First-principles data

trigonal MgCdZn2O4 (P3m1, No. 156), Cd_i^0, calculated in a cell of 32 atoms | PBEsol | calculated widest DOS gap near the Fermi level EF: 0.266 eV | calculated energy gap between occupied and unoccupied states: 0.251 eV
monoclinic Sn2GeSi3N8 (Pm, No. 6), Ge_Si^0 (site 2 of 3), calculated in a cell of 28 atoms | PBE | calculated widest DOS gap near the Fermi level EF: 2.077 eV | calculated energy gap between occupied and unoccupied states: 2.077 eV
zinc-blende ScN, Pb_Sc, substituted fraction x = 1/16 | PBE | calculated widest DOS gap near the Fermi level EF: 1.540 eV | calculated energy gap between occupied and unoccupied states: 0.098 eV [expt.: undoped ScN (Fm-3m): band gap = 0.9 eV]
MoTe2, V_Te^0 in a sheet, calculated in a cell of 36 atoms | PBE | calculated widest DOS gap near the Fermi level EF: 0.817 eV | calculated energy gap between occupied and unoccupied states: 0.817 eV